First-principles data

crystal & symmetry & case & theory & remark & result & measured \\
\hline
niobium trialuminide(211) surface & #139 & outer planes as cut: Al/Nb/Al/Al at depths of 0.0/0.4/0.8/1.3 Å, axes: 3.8 × 3.8 × 8.6 Å & optB88-vdW//rev-vdW-DF2 & not checked against measurements & work function 4.12 eV & - \\
titanium aluminide(111) surface & #123 & L10 structure, 16.2 Å slab, relaxed in the 1×1 cell, cut between atomic planes 2.31 Å apart, with Ti and Al outermost on both sides & r²SCAN & r2SCAN probably overstates the clean faces' magnetism & work function 4.35 eV & - \\
Rh$_{2}$Si(101) surface & #62 & outer planes as cut: Si/Si/Rh/Rh at depths of 0.0/1.0/1.3/1.5 Å, axes: 5.5 × 3.9 × 7.4 Å & rev-vdW-DF2 & not checked against measurements & work function 4.88 eV & - \\
dinickel silicide(110) surface & #62 & outer planes as cut: Si/Ni/Ni/Ni at depths of 0.0/0.1/0.5/0.8 Å, axes: 5.0 × 3.7 × 7.0 Å & optB88-vdW//rev-vdW-DF2 & not checked against measurements & work function 5.06 eV & Ni2Si (Pnma): work function 4.9 eV \\
W(110) with 1/4 ML of substitutional Sn in the topmost layer & - & - & r2SCAN+rVV10 & the added element's arrangement is assumed & work function 4.54 eV & - \\
TiAl3 & I4/mmm & (001) surface, D022 structure, 17.1 Å slab, relaxed in the 1×1 cell, cut between atomic planes 2.14 Å apart, with Al outermost on one side and Ti and Al on the other & r²SCAN & r2SCAN probably overstates the clean faces' magnetism & work function (on the side cut with Al outermost) 4.20 eV; work function (on the side cut with Ti and Al outermost) 4.34 eV & - \\
rhodium silicide(201) surface & #62 & outer planes as cut: RhSi/RhSi/Rh/Si at depths of 0.0/1.0/1.3/1.6 Å, axes: 5.6 × 3.1 × 6.4 Å & optB88-vdW//rev-vdW-DF2 & not checked against measurements & work function 4.90 eV & - \\
Ni2Al3 & P-3m1 & (11-21) surface, outer planes as cut: Ni/Al/Al/Ni at depths of 0.0/0.4/0.9/1.3 Å, axes: 4.0 × 4.0 × 4.9 Å & r2SCAN+rVV10//rev-vdW-DF2 & not checked against measurements & work function 4.27 eV & - \\
vanadium disilicide(10$\bar{1}$0) surface & #180 & outer planes as cut: Si/V2/Si/Si2 at depths of 0.0/0.7/1.4/2.0 Å & optB88-vdW//rev-vdW-DF2 & not checked against measurements & work function 4.53 eV & VSi2 (P6222): work function 3.2 eV (298 K) \\
RuAl & Pm-3m & (110) surface, unreconstructed & GGA-PBEsol & not checked against measurements & work function 4.80 eV & - \\
Cu(100) with 1/4 ML of substitutional Al in the topmost layer & - & - & RPBE & the added element's arrangement is assumed & work function 4.35 eV & - \\
tantalum & #229 & (4 3 $\bar{1}$) free surface, unreconstructed, vicinal to (110) & RPBE on rescaled PBEsol geometries & not checked against measurements & work function 4.15 eV & - \\